First-principles data

Compound	Case	Method	Remark	Bond dissociation energy (BDE) at 0 K [eV]
gas-phase bond fission of SiClBr yielding SiBr + Cl	-	PBE0-D3(BJ)//ωB97X-D3(BJ)	not checked against measurements	4.35
the gas-phase dissociation BCl(OH2) → BCl + H2O	-	ωB97M-V//ωB97X-D3(BJ)	not checked against measurements	0.10
gas-phase dissociation GeCl2(PMe3) → GeCl2 + PMe3	-	ωB97M-V//ωB97X-D3(BJ)	not checked against measurements	1.07
the gas-phase dissociation C2H5Br → CH2BrCH2 + H	parent molecule: bromoethane	PBE0-D3(BJ)//ωB97X-D3(BJ)	not checked against measurements	4.06
gas-phase bond fission of InF2I yielding InFI + F	-	B2GP-PLYP-D3(BJ)//ωB97X-D3(BJ)	not checked against measurements	4.34
reaction IrCl3(NH2)(g) → IrCl3(g) + NH2(g)	-	ωB97M-V//ωB97X-D3(BJ)	not checked against measurements	2.53
gas-phase bond fission of CFClI2 yielding CClI2 + F	-	r²SCAN-D4//ωB97X-D3(BJ)	not checked against measurements	4.20
gas-phase bond fission of SeHI yielding SeH + I	-	r²SCAN-D4//ωB97X-D3(BJ)	not checked against measurements	1.74
gas-phase dissociation Hf(OMe)4(PH3) → Hf(OMe)3(PH3) + OCH3	-	PBE0-D3(BJ)//ωB97X-D3(BJ)	not checked against measurements	4.74
gas-phase bond fission of GeHI3 yielding GeI3 + H	-	PBE0-D3(BJ)//ωB97X-D3(BJ)	not checked against measurements	2.80
gas-phase dissociation NHSiMe3 → SiMe3 + NH	parent molecule: trimethylsilylaminyl radical	ωB97M-V//ωB97X-D3(BJ)	not checked against measurements	4.01
gas-phase bond fission of Ru(O)H yielding RuO + H	-	B2GP-PLYP-D3(BJ)//ωB97X-D3(BJ)	not checked against measurements	2.68